Simulation summary

r2SCAN+rVV10 run on amorphous InGaZnO4 with 6.9 OH per nm², surface O atom (bonded to H and In, and to Mg of the adsorbate; 0.1 Å above the adsorbate-free surface's top heavy atom) beside the adsorbed product of the step O-Mg(C5H5)* + H2O → O-Mg(OH)* + CpH (earlier: MgCp2 binds at O-H and loses Cp as CpH), coverage 0.86 per nm² (remark: one small patch, and a learned potential made the glass; the surface is metastable, as it has a lower form; the product may have lower forms) finished: O-H bond distance = 0.96 Å, O-In bond distance = 2.22 Å, r(O_surf–Mg_ads) = 2.00 Å
ωB97M-V//ωB97X-D3(BJ) run on cleavage of the AsH2AsH–H bond in gas-phase As2H4, parent molecule: diarsane (remark: not checked against measurements) finished: energy required to break the bond at T = 0 K = 3.03 eV
r2SCAN-D4//ωB97X-D3(BJ) run on gas-phase dissociative electron attachment e⁻ + EtCOOH → CH2C(O)OH⁻ + CH3, parent molecule: propionic acid (remark: not checked against measurements) finished: Eth (thermochemical, 0 K) = 1.70 eV
r2SCAN with semicore states run on amorphous InGaZnO_x (In/Ga/Zn molar ratio 3/1/2), Ga atom (bonded to 4 O at 1.84 to 1.87 Å), quenched, defect-free, sample ID 6 (remark: such values missed their lab check; a learned potential made the glass) finished: nuclear quadrupole coupling constant C_Q of ⁷¹Ga = 9.3 MHz
DD-PBE0 on HSE06 geometries run on wurtzite GaN (space group P63mc), Fe on Ga's site next to interstitial H, charge +1, spin 5/2, about C3v symmetry, nucleus: Ga with 4 N at 1.90 to 2.01 Å and 1 Fe at 2.65 Å, 2.65 Å from the atom with the most spin, mean of 3 alike (remark: the isotropic part lacks core polarization) finished: ⁶⁹Ga isotropic hyperfine coupling = 2.01 MHz, b(⁶⁹Ga) (axial hf term, A∥ = a + 2b) = 0.84 MHz
r2SCAN meta-GGA run on Ti-for-Ni substitution at the Σ5 (310)[001] symmetric tilt grain boundary in NiAl of CsCl type, one solute per 0.78 nm² of boundary area (remark: not checked against measurements) finished: E_seg at the most stable segregation site, relative to a substitutional site in bulk NiAl (negative if bound) = -1.66 eV
PBEsol with a finer k-mesh on r2SCAN+rVV10 geometries run on short-circuited Cu(001)/PbZr0.5Ti0.5O3(001)/Cu(001) capacitor with a tetragonal P4mm film, 17 cation planes thick, ending in PbO, ordered alloy, fcc Cu strained to fit the film, single domain (remark: the same calculation in HSE06 missed its lab check; an interface reacted) finished: φBn at the interface where P points from the electrode into the film = 0.89 eV, Φn (P pointing toward the interface) = 0.77 eV, Φp (P pointing away from the interface) = 1.49 eV, hole Schottky barrier height with polarization pointing toward the interface = 1.62 eV
ωB97M-V//r2SCAN+rVV10 run on amorphous Al2O3 with 7.2 OH per nm², reaction BuNH2* → BuNH2 at a full inhibitor layer of butylamine (bound by BuNH2 + OH* → C4H10N* + H2O; 3.6 per nm²), 1.11 nm² cell (remark: r2SCAN+rVV10 missed its lab check on layers' densities and losses; one patch of a glass that a learned potential made; other bonds change too; the slab has a lower form) finished: ΔE_rxn to the separated products = 1.15 eV
HSE06 hybrid DFT run on O vacancy near an interface of the HfO2/SiO2/Si(110) stack, in amorphous HfO2, 2.9 Å from the first SiO2/HfO2 interface (interface 2), site coordinated by 4 Hf (remark: one site in one model) finished: total spin magnetisation in charge state 0 = 0.00 Bohr magnetons, closest Hf–Hf distance across the vacancy at charge 0 = 3.30 Å
DD-PBE0 run on O at an interstitial site in amorphous In-Ga-Zn oxide (In:Ga:Zn = 4:1:1 at. ratio), at a site where it rests at charge 0 as a peroxide ion, with O bonded to In at 2.15 Å, In at 2.37 Å, and O bonded to In at 2.15 Å, In at 2.28 Å, In at 2.38 Å, Fermi level at the conduction band minimum, against ½O2 (remark: a learned potential made the glass; not checked against measurements, and a related check on crystals missed; a single hole may be bound too weakly; one site in one model) finished: E_f (q = -1) = 0.57 eV
ωB97M-V//ωB97X-D3(BJ) run on gas-phase dissociative electron attachment e⁻ + GaMe2(CH2Ph) → GaMe2⁻ + CH2Ph (remark: not checked against measurements) finished: Eth (thermochemical, 0 K) = 1.76 eV
optB88-vdW//rev-vdW-DF2 run on the reaction Al(C2H5)3I* → Al(C2H5)3* + I* on Al/Sc-terminated Al3Sc(111) (remark: the same calculation in rev-vdW-DF2 missed its lab check) finished: barrier height from the adsorbed reactant to the transition state = 0.09 eV